antiperovskite Co3PdN / r²SCAN / mean Bader charge on cobalt atoms 0.65 e / mean Bader charge on palladium atoms -0.54 e / mean Bader charge on nitrogen atoms -1.42 e
Hf2FePd9 (space group P4/mmm, tetragonal) / r²SCAN / mean Bader charge on hafnium atoms 1.85 e / mean Bader charge on iron atoms 0.83 e / mean Bader charge on palladium atoms -0.50 e
NaGaSi2O6 (space group C2/c) / r²SCAN / mean Bader charge on sodium atoms 0.89 e / mean Bader charge on gallium atoms 2.08 e / mean Bader charge on silicon atoms 3.33 e / mean Bader charge on oxygen atoms -1.61 e
Y8C4Bi (space group C2/m) / r²SCAN / mean Bader charge on yttrium atoms 1.44 e / mean Bader charge on carbon atoms -2.45 e / mean Bader charge on bismuth atoms -1.68 e
CaIrZn4 (space group Pmma, orthorhombic) / r²SCAN / mean Bader charge on calcium atoms 1.37 e / mean Bader charge on iridium atoms -1.37 e / mean Bader charge on zinc atoms 0.00 e
Ir2In9 (space group P21/c) / r²SCAN / mean Bader charge on iridium atoms -1.30 e / mean Bader charge on indium atoms 0.29 e
Rb2SbO(OH)5 (space group P-1, triclinic) / r²SCAN / mean Bader charge on rubidium atoms 0.87 e / mean Bader charge on antimony atoms 3.05 e / mean Bader charge on oxygen atoms -1.30 e / mean Bader charge on hydrogen atoms 0.60 e
BaPdAuSn2 (space group P4/nmm, tetragonal) / r²SCAN / mean Bader charge on barium atoms 1.32 e / mean Bader charge on palladium atoms -0.74 e / mean Bader charge on gold atoms -1.08 e / mean Bader charge on tin atoms 0.25 e
Pb4IF7 (space group Cmcm, orthorhombic) / r²SCAN / mean Bader charge on lead atoms 1.56 e / mean Bader charge on iodine atoms -0.66 e / mean Bader charge on fluorine atoms -0.80 e
LaCo3Ga2 (space group P6/mmm) / r²SCAN / mean Bader charge on lanthanum atoms 1.39 e / mean Bader charge on cobalt atoms -0.36 e / mean Bader charge on gallium atoms -0.15 e
SrMn2Pt3 (space group P6/mmm) / r²SCAN / mean Bader charge on strontium atoms 1.43 e / mean Bader charge on manganese atoms 0.81 e / mean Bader charge on platinum atoms -1.02 e
Hf3ZrO8 (space group I-42m, tetragonal) / r²SCAN / mean Bader charge on hafnium atoms 2.74 e / mean Bader charge on zirconium atoms 2.70 e / mean Bader charge on oxygen atoms -1.37 e
FeNi9In2 (space group P4/mmm, tetragonal) / r²SCAN / mean Bader charge on iron atoms 0.52 e / mean Bader charge on nickel atoms -0.18 e / mean Bader charge on indium atoms 0.53 e
MgRh6Zn (space group C2/m) / r²SCAN / mean Bader charge on magnesium atoms 1.61 e / mean Bader charge on rhodium atoms -0.35 e / mean Bader charge on zinc atoms 0.50 e
Sc2ZnC (space group P63/mmc, hexagonal) / r²SCAN / mean Bader charge on scandium atoms 1.62 e / mean Bader charge on zinc atoms -1.01 e / mean Bader charge on carbon atoms -2.23 e
LaYPd4Al2 (space group P-6m2, hexagonal) / r²SCAN / mean Bader charge on lanthanum atoms 1.53 e / mean Bader charge on yttrium atoms 1.76 e / mean Bader charge on palladium atoms -1.52 e / mean Bader charge on aluminum atoms 1.39 e
C15H10CsNO5 (space group P21, monoclinic) / r²SCAN+rVV10 / mean Bader charge on cesium atoms 0.91 e / mean Bader charge on carbon atoms 0.35 e / mean Bader charge on oxygen atoms -1.25 e / mean Bader charge on nitrogen atoms -1.25 e / mean Bader charge on hydrogen atoms 0.13 e
La4P2TeS (space group P2/m) / r²SCAN+rVV10 / mean Bader charge on lanthanum atoms 1.63 e / mean Bader charge on phosphorus atoms -1.85 e / mean Bader charge on tellurium atoms -1.34 e / mean Bader charge on sulfur atoms -1.47 e
Dy3FeO6 (space group Cmc21, orthorhombic) / r²SCAN+U / mean Bader charge on dysprosium atoms 2.19 e / mean Bader charge on iron atoms 1.74 e / mean Bader charge on oxygen atoms -1.38 e
Ca2Pt3Ga4Sn (space group P-4m2, tetragonal) / r²SCAN / mean Bader charge on calcium atoms 1.45 e / mean Bader charge on platinum atoms -1.42 e / mean Bader charge on gallium atoms 0.32 e / mean Bader charge on tin atoms 0.10 e
Fe2NiIr5 (space group I4/mmm, tetragonal) / r²SCAN / mean Bader charge on iron atoms 0.87 e / mean Bader charge on nickel atoms 0.20 e / mean Bader charge on iridium atoms -0.39 e
Tl2SnTeSe5 (space group Cmc21, orthorhombic) / r²SCAN+rVV10 / mean Bader charge on thallium atoms 0.57 e / mean Bader charge on tin atoms 1.22 e / mean Bader charge on tellurium atoms 0.83 e / mean Bader charge on selenium atoms -0.64 e
Mn3VI8 (space group R-3m, rhombohedral) / r²SCAN+U+rVV10 / mean Bader charge on manganese atoms 1.21 e / mean Bader charge on vanadium atoms 1.23 e / mean Bader charge on iodine atoms -0.61 e
Y4C2TeS (space group P-6m2, hexagonal) / r²SCAN / mean Bader charge on yttrium atoms 1.84 e / mean Bader charge on carbon atoms -2.30 e / mean Bader charge on tellurium atoms -1.28 e / mean Bader charge on sulfur atoms -1.48 e
RbFeNbTe3 (space group P21/m) / r²SCAN+rVV10 / mean Bader charge on rubidium atoms 0.77 e / mean Bader charge on iron atoms 0.39 e / mean Bader charge on niobium atoms 1.25 e / mean Bader charge on tellurium atoms -0.80 e
Co2Ir (space group Pnma, orthorhombic) / r²SCAN / mean Bader charge on cobalt atoms 0.34 e / mean Bader charge on iridium atoms -0.67 e
CsMgRhF6 (space group Imma, orthorhombic) / r²SCAN / mean Bader charge on cesium atoms 0.95 e / mean Bader charge on magnesium atoms 1.80 e / mean Bader charge on rhodium atoms 1.69 e / mean Bader charge on fluorine atoms -0.74 e
SiSeS (space group C2/m, monoclinic) / r²SCAN+rVV10 / mean Bader charge on silicon atoms 2.49 e / mean Bader charge on selenium atoms -1.14 e / mean Bader charge on sulfur atoms -1.35 e
CaAuIn4 (space group Pmma, orthorhombic) / r²SCAN / mean Bader charge on calcium atoms 1.39 e / mean Bader charge on gold atoms -1.12 e / mean Bader charge on indium atoms -0.07 e
PdPt2Be3 (space group P-3m1, trigonal) / r²SCAN / mean Bader charge on palladium atoms -1.03 e / mean Bader charge on platinum atoms -1.90 e / mean Bader charge on beryllium atoms 1.61 e
Zn2NF (space group Pna21) / r²SCAN / mean Bader charge on zinc atoms 1.15 e / mean Bader charge on nitrogen atoms -1.48 e / mean Bader charge on fluorine atoms -0.81 e
Ba4Sr5Ca2 (space group C2/m) / r²SCAN / mean Bader charge on barium atoms 0.25 e / mean Bader charge on strontium atoms 0.10 e / mean Bader charge on calcium atoms -0.75 e